Calculated properties

Cr on Mo's site beside an adatom of H in free-standing monolayer 2H-MoSe2 | HSE06 (remark: the same atoms are lower as another defect; such sites, shapes and spins missed their lab check) | h_H above the outer atomic plane (q = -2): 1.18 Å | q_Bader(H), charge state -2: -0.11 e